First-principles data

With binary-encounter-Bethe (BEB) theory on Hartree-Fock orbitals with an ωB97M-V threshold, we obtain for gaseous InCl3(py) (name: trichloro(pyridine)indium) (remark: not checked against measurements) a total ionisation cross section σ_ion for 100 eV electrons of 22.9 Å², a total ionisation cross section σ_ion for 200 eV electrons of 18.4 Å², a total ionisation cross section σ_ion for 500 eV electrons of 11.0 Å² and a total ionisation cross section σ_ion for 1000 eV electrons of 6.71 Å².
Calculations on O_i in a-InGaZnO₄ (quench rate 270 K/ps) with DD-PBE0 (remark: a learned potential made the glass; not checked against measurements, and a related check on crystals missed) yield a standard deviation of the (0/-2) charge transition level over sites of 0.15 eV and a standard deviation over sites of the (0/-2) transition level above the valence band maximum of 0.20 eV.